Pd3Be in Cmcm, (111) top surface, current in that plane and perpendicular to [1-10], single crystal with fully diffuse surfaces | r2SCAN + a Boltzmann size-effect model (remark: not checked against measurements; its bulk resistivity comes from a calculation that missed its lab check) | ρ_film (5 nm, 295 K) 19.7 micro-ohm cm | ρ_film (10 nm, 295 K) 14.2 micro-ohm cm | ρ_film (20 nm, 295 K) 10.9 micro-ohm cm
Ca₂Pt₂Cd in Immm, orientation-averaged, single crystal, diffuse surface scattering (p = 0) | r2SCAN + spin-orbit coupling + a Boltzmann size-effect model (remark: not checked against measurements; its bulk resistivity comes from a calculation that missed its lab check) | ρ_film (5 nm, 295 K) 29.2 micro-ohm cm | ρ_film (10 nm, 295 K) 21.2 micro-ohm cm | ρ_film (20 nm, 295 K) 16.9 micro-ohm cm | ρ_film (50 nm, 295 K) 14.2 micro-ohm cm
CaAg2 in Imma, (111) top surface, current in that plane and perpendicular to [1-10], single crystal with fully diffuse surfaces | r2SCAN + a Boltzmann size-effect model (remark: not checked against measurements; its bulk resistivity comes from a calculation that missed its lab check) | ρ_film (5 nm, 295 K) 22.0 micro-ohm cm | ρ_film (10 nm, 295 K) 15.4 micro-ohm cm | ρ_film (20 nm, 295 K) 11.7 micro-ohm cm
YCoSi₂ in Cmcm, J ⟂ [100] within the (001) surface plane, single crystal, Fuchs-Sondheimer-type diffuse surfaces with p = 0 | r2SCAN + a Boltzmann size-effect model (remark: not checked against measurements; its bulk resistivity comes from a calculation that missed its lab check) | ρ_film (5 nm, 295 K) 117 micro-ohm cm | ρ_film (10 nm, 295 K) 95.5 micro-ohm cm | ρ_film (20 nm, 295 K) 84.3 micro-ohm cm
LiIr3 in Imm2, (100) top surface, current in that plane and perpendicular to [001], single crystal with fully diffuse surfaces | r2SCAN + a Boltzmann size-effect model (remark: not checked against measurements; its bulk resistivity comes from a calculation that missed its lab check) | ρ_film (5 nm, 295 K) 33.5 micro-ohm cm | ρ_film (10 nm, 295 K) 28.2 micro-ohm cm | ρ_film (20 nm, 295 K) 25.4 micro-ohm cm